With DD-PBE0 on HSE06 geometries, we obtain for substitutional Ta on the Zr site in m-ZrO2 (charge 0, spin 1/2, about C1 symmetry, nucleus: Zr with 7 O at 2.05 to 2.28 Å, 3.44 Å from the atom with the most spin) (remark: not checked against measurements) a quadrupole interaction constant eQV_zz/h for zirconium-91 of -23.1 MHz.

With hybrid DFT (HSE06), we obtain for La on Hf's site next to Si on Hf's site in HfZrO4 in Pc (polar orthorhombic phase, Hf and Zr in alternate (001) planes, charge 0, spin 1/2, about C1 symmetry, nucleus: Zr with 7 O at 2.06 to 2.33 Å, 2.17 Å from the atom with the most spin) (remark: a lower, rearranged state exists) a quadrupole interaction constant eQV_zz/h for zirconium-91 of 34.3 MHz, an EFG asymmetry parameter η of 0.44, a Voronoi spin population of the atom of 0.003 electrons and a net p-electron spin within the atom's projector augmented-wave sphere of 0.001 electrons.